compound, space group, functional, result
NbWSSe3, P3m1, HSE06+D3(BJ), N(E) within ~0.2 eV of EF 0.375 states/eV per atom
MgLuNO, P4/mmm, PBEsol, bulk modulus B0 167 GPa